Calculated properties

Q: What does r²SCAN + spin-orbit coupling give for free holes in 19H-carborundum?
A: The Seebeck coefficient at 600 K (doping 1e+18 per cm³) is 702 μV/K, the Seebeck coefficient at 600 K (doping 1e+19 per cm³) is 504 μV/K, the Seebeck coefficient at 600 K (doping 1e+20 per cm³) is 307 μV/K and the Seebeck coefficient at 600 K (doping 1e+21 per cm³) is 125 μV/K.

Q: What does HSE06 + spin-orbit coupling give for free holes in hexaindium heptasulfide in #11?
A: The Seebeck coefficient at 600 K (doping 1e+21 per cm³) is 33 μV/K.

Task: estimate the HSE06 + spin-orbit coupling result for conduction-band electrons in Sn2Mg2Ba in #129.
Answer: Seebeck coefficient at 600 K (doping 1e+18 per cm³) 3 μV/K, Seebeck coefficient at 600 K (doping 1e+19 per cm³) 3 μV/K and Seebeck coefficient at 600 K (doping 1e+20 per cm³) 3 μV/K

Task: estimate the HSE06 + spin-orbit coupling result for electrons in FeTa2S6 in Cm.
Answer: Seebeck coefficient at 600 K (doping 1e+18 per cm³) -794 μV/K, Seebeck coefficient at 600 K (doping 1e+19 per cm³) -596 μV/K, Seebeck coefficient at 600 K (doping 1e+20 per cm³) -398 μV/K and Seebeck coefficient at 600 K (doping 1e+21 per cm³) -208 μV/K

Task: estimate the HSE06 + spin-orbit coupling result for free holes in Sn2TiBa3O9 in #164.
Answer: Seebeck coefficient at 600 K (doping 1e+18 per cm³) 800 μV/K, Seebeck coefficient at 600 K (doping 1e+19 per cm³) 601 μV/K, Seebeck coefficient at 600 K (doping 1e+20 per cm³) 403 μV/K and Seebeck coefficient at 600 K (doping 1e+21 per cm³) 207 μV/K

Task: estimate the r²SCAN + spin-orbit coupling result for conduction-band electrons in ZnLa2O4 in #12.
Answer: Seebeck coefficient at 600 K (doping 1e+21 per cm³) -27 μV/K

Q: What does HSE06 + spin-orbit coupling give for conduction-band electrons in iron trialuminide in #136?
A: The Seebeck coefficient at 600 K (doping 1e+18 per cm³) is -543 μV/K, the Seebeck coefficient at 600 K (doping 1e+19 per cm³) is -453 μV/K, the Seebeck coefficient at 600 K (doping 1e+20 per cm³) is -265 μV/K and the Seebeck coefficient at 600 K (doping 1e+21 per cm³) is -123 μV/K.

Q: What does HSE06 + spin-orbit coupling give for free holes in In4CdSb4Se in #160?
A: The Seebeck coefficient at 600 K (doping 1e+18 per cm³) is 8 μV/K.

Task: estimate the r²SCAN + spin-orbit coupling result for conduction-band electrons in BaLiGe2 in #62 (remark: The undoped crystal's own electrons and holes change the coefficient by 10 μV/K or more up to 10²¹ per cm³ at 300 K, up to 10²¹ at 600 K and up to 10²¹ at 900 K, and the second set's often at heavier doping and lower temperature too. Those values, of which some even have their sign reversed, hang on the overlap, and on giving electrons and holes the same relaxation time. r2SCAN can close a real gap. HSE06 gives these bands no gap).
Answer: Seebeck coefficient at 600 K (doping 1e+20 per cm³) 3 μV/K

Q: What does HSE06 + spin-orbit coupling give for conduction-band electrons in SiAs4Te7 in #164?
A: The Seebeck coefficient at 600 K (doping 1e+18 per cm³) is -62 μV/K and the Seebeck coefficient at 600 K (doping 1e+19 per cm³) is -145 μV/K.

Task: estimate the r²SCAN + spin-orbit coupling result for conduction-band electrons in AuAsTeO6 in #163 (remark: The undoped crystal's own electrons and holes change the coefficient by 10 μV/K or more up to 10²⁰ per cm³ at 300 K, up to 10²⁰ at 600 K and up to 10²⁰ at 900 K, and the second set's often at heavier doping and lower temperature too. Those values, of which some even have their sign reversed, hang on the overlap, and on giving electrons and holes the same relaxation time. r2SCAN can close a real gap).
Answer: Seebeck coefficient at 600 K (doping 1e+18 per cm³) 10 μV/K, Seebeck coefficient at 600 K (doping 1e+19 per cm³) 10 μV/K and Seebeck coefficient at 600 K (doping 1e+20 per cm³) 2 μV/K

Q: What does HSE06 + spin-orbit coupling give for holes in Ba2LaAuO6 in Fm-3m?
A: The Seebeck coefficient at 600 K (doping 1e+18 per cm³) is 824 μV/K, the Seebeck coefficient at 600 K (doping 1e+19 per cm³) is 626 μV/K, the Seebeck coefficient at 600 K (doping 1e+20 per cm³) is 428 μV/K and the Seebeck coefficient at 600 K (doping 1e+21 per cm³) is 238 μV/K.

Task: estimate the HSE06 + spin-orbit coupling result for free holes in Bi2MgCaBa in #36.
Answer: Seebeck coefficient at 600 K (doping 1e+18 per cm³) 39 μV/K

Q: What does r²SCAN + spin-orbit coupling give for electrons in BaSb2B4O12 in C2/c?
A: The Seebeck coefficient at 600 K (doping 1e+21 per cm³) is -40 μV/K.

Task: estimate the HSE06 + spin-orbit coupling result for conduction-band electrons in LaScB2O6 in #148.
Answer: Seebeck coefficient at 600 K (doping 1e+18 per cm³) -740 μV/K, Seebeck coefficient at 600 K (doping 1e+19 per cm³) -542 μV/K, Seebeck coefficient at 600 K (doping 1e+20 per cm³) -345 μV/K and Seebeck coefficient at 600 K (doping 1e+21 per cm³) -157 μV/K

Task: estimate the r²SCAN + spin-orbit coupling result for free holes in ZnCaGe in #194 (remark: The undoped crystal's own electrons and holes change the coefficient by 10 μV/K or more up to 10²⁰ per cm³ at 300 K, up to 10²⁰ at 600 K and up to 10²⁰ at 900 K, and the second set's often at heavier doping and lower temperature too. Those values, of which some even have their sign reversed, hang on the overlap, and on giving electrons and holes the same relaxation time. r2SCAN can close a real gap. HSE06 gives these bands no gap).
Answer: Seebeck coefficient at 600 K (doping 1e+20 per cm³) -6 μV/K

Task: estimate the HSE06 + spin-orbit coupling result for holes in Sn5Se7 in C2/m.
Answer: Seebeck coefficient at 600 K (doping 1e+18 per cm³) 2 μV/K and Seebeck coefficient at 600 K (doping 1e+19 per cm³) 3 μV/K

Q: What does HSE06 + spin-orbit coupling give for free holes in Tl6TeO12 in #148 (remark: The holes are so heavy that they may hop rather than move in bands, which the calculation assumes)?
A: The Seebeck coefficient at 600 K (doping 1e+18 per cm³) is 688 μV/K, the Seebeck coefficient at 600 K (doping 1e+19 per cm³) is 606 μV/K, the Seebeck coefficient at 600 K (doping 1e+20 per cm³) is 409 μV/K and the Seebeck coefficient at 600 K (doping 1e+21 per cm³) is 212 μV/K.

Q: What does HSE06 + spin-orbit coupling give for holes in Mg3PtO2(BO3)2 in C2/m?
A: The Seebeck coefficient at 600 K (doping 1e+18 per cm³) is 784 μV/K, the Seebeck coefficient at 600 K (doping 1e+19 per cm³) is 586 μV/K, the Seebeck coefficient at 600 K (doping 1e+20 per cm³) is 389 μV/K and the Seebeck coefficient at 600 K (doping 1e+21 per cm³) is 199 μV/K.

Task: estimate the HSE06 + spin-orbit coupling result for holes in SrIn2N2 in P63/mmc.
Answer: Seebeck coefficient at 600 K (doping 1e+21 per cm³) 73 μV/K

Q: What does HSE06 + spin-orbit coupling give for conduction-band electrons in SnAs4Te7 in #164?
A: The Seebeck coefficient at 600 K (doping 1e+18 per cm³) is 16 μV/K, the Seebeck coefficient at 600 K (doping 1e+20 per cm³) is -135 μV/K and the Seebeck coefficient at 600 K (doping 1e+21 per cm³) is -86 μV/K.

Q: What does r²SCAN + spin-orbit coupling give for electrons in GeAs4Te7 in P-3m1 (remark: The undoped crystal's own electrons and holes change the coefficient by 10 μV/K or more up to 10¹⁸ per cm³ at 300 K, up to 10¹⁹ at 600 K and up to 10²⁰ at 900 K, and the second set's often at heavier doping and lower temperature too. Those values, of which some even have their sign reversed, hang on the gap, and on giving electrons and holes the same relaxation time. r2SCAN usually makes a gap too narrow)?
A: The Seebeck coefficient at 600 K (doping 1e+18 per cm³) is 17 μV/K and the Seebeck coefficient at 600 K (doping 1e+19 per cm³) is -104 μV/K.

Q: What does HSE06 + spin-orbit coupling give for conduction-band electrons in Ga2Th in #191?
A: The Seebeck coefficient at 600 K (doping 1e+18 per cm³) is -68 μV/K, the Seebeck coefficient at 600 K (doping 1e+19 per cm³) is -68 μV/K, the Seebeck coefficient at 600 K (doping 1e+20 per cm³) is -67 μV/K and the Seebeck coefficient at 600 K (doping 1e+21 per cm³) is -54 μV/K.

Task: estimate the HSE06 + spin-orbit coupling result for free holes in Cd2BaLi2Ge2 in #166.
Answer: Seebeck coefficient at 600 K (doping 1e+21 per cm³) -3 μV/K

Q: What does r²SCAN + spin-orbit coupling give for free holes in BIBO in #29?
A: The Seebeck coefficient at 600 K (doping 1e+18 per cm³) is 785 μV/K, the Seebeck coefficient at 600 K (doping 1e+19 per cm³) is 587 μV/K, the Seebeck coefficient at 600 K (doping 1e+20 per cm³) is 389 μV/K and the Seebeck coefficient at 600 K (doping 1e+21 per cm³) is 197 μV/K.

Task: estimate the r²SCAN + spin-orbit coupling result for free holes in Ga5InAs4 in #160 (remark: The undoped crystal's own electrons and holes change the coefficient by 10 μV/K or more up to 10²⁰ per cm³ at 300 K, up to 10²⁰ at 600 K and up to 10²⁰ at 900 K, and the second set's often at heavier doping and lower temperature too. Those values, of which some even have their sign reversed, hang on the overlap, and on giving electrons and holes the same relaxation time. r2SCAN can close a real gap. HSE06 gives these bands no gap).
Answer: Seebeck coefficient at 600 K (doping 1e+18 per cm³) -6 μV/K, Seebeck coefficient at 600 K (doping 1e+19 per cm³) -6 μV/K and Seebeck coefficient at 600 K (doping 1e+21 per cm³) -3 μV/K

Q: What does HSE06 + spin-orbit coupling give for free holes in CuRbO in #139 (remark: The holes are so heavy that they may hop rather than move in bands, which the calculation assumes)?
A: The Seebeck coefficient at 600 K (doping 1e+18 per cm³) is 790 μV/K, the Seebeck coefficient at 600 K (doping 1e+19 per cm³) is 592 μV/K, the Seebeck coefficient at 600 K (doping 1e+20 per cm³) is 393 μV/K and the Seebeck coefficient at 600 K (doping 1e+21 per cm³) is 192 μV/K.

Q: What does HSE06 + spin-orbit coupling give for free holes in Bi2BaO5 in #63?
A: The Seebeck coefficient at 600 K (doping 1e+19 per cm³) is 6 μV/K.

Q: What does r²SCAN + spin-orbit coupling give for free holes in Al3Ru4B2 in #123 (remark: The undoped crystal's own electrons and holes change the coefficient by 10 μV/K or more up to 10²¹ per cm³ at 300 K, up to 10²¹ at 600 K and up to 10²¹ at 900 K, and the second set's often at heavier doping and lower temperature too. Those values hang on the overlap, and on giving electrons and holes the same relaxation time. r2SCAN can close a real gap. HSE06 gives these bands no gap)?
A: The Seebeck coefficient at 600 K (doping 1e+18 per cm³) is 4 μV/K, the Seebeck coefficient at 600 K (doping 1e+19 per cm³) is 4 μV/K, the Seebeck coefficient at 600 K (doping 1e+20 per cm³) is 4 μV/K and the Seebeck coefficient at 600 K (doping 1e+21 per cm³) is 4 μV/K.

Task: estimate the HSE06 + spin-orbit coupling result for free holes in lithium hydrogen fluoride in #166.
Answer: Seebeck coefficient at 600 K (doping 1e+18 per cm³) 911 μV/K, Seebeck coefficient at 600 K (doping 1e+19 per cm³) 713 μV/K, Seebeck coefficient at 600 K (doping 1e+20 per cm³) 515 μV/K and Seebeck coefficient at 600 K (doping 1e+21 per cm³) 317 μV/K

Task: estimate the r²SCAN + spin-orbit coupling result for conduction-band electrons in Ca4SiN4 in #14.
Answer: Seebeck coefficient at 600 K (doping 1e+21 per cm³) -34 μV/K

Task: estimate the r²SCAN + spin-orbit coupling result for conduction-band electrons in YLiSiO4 in #14.
Answer: Seebeck coefficient at 600 K (doping 1e+21 per cm³) -32 μV/K